With transition-state theory on optB88-vdW//r2SCAN+rVV10, we obtain for the reaction O-H* + Ru(EtCp)2 → O-Ru(EtCp)* + EtCpH (Ru(EtCp)2 = bis(ethylcyclopentadienyl)ruthenium) at a full inhibitor layer of 2,2,6,6-tetramethyl-3,5-heptanedione (enol) (bound by Hthd + OH* → C11H19O2* + H2O; 1.4 per nm²) on a-SiO2 with a surface OH coverage of 4.1 per nm² (1.45 nm² surface unit cell, gas-phase pressure of 10 Pa) (remark: not checked against measurements; one patch of a glass that a learned potential made; the reference layer relaxed to a lower form; the slab has a lower form; with estimated vibrations) a log10 of the rate constant of desorption of the gaseous product in s⁻¹ (250 °C) of 7.7 and a log10 of the reaction probability per collision (250 °C) of -26.7.